Calculated properties

Formula	Space group	Case	Method	Result
Sc2Zn3Al	P63/mmc	(10-10) surface, 4.5 Å film	DFT-HSE06	workfunction 3.62 eV
Rh5Cu	No. 12	-	MACE-MPA-0 (machine-learned potential)	volume 13.8 Å³/atom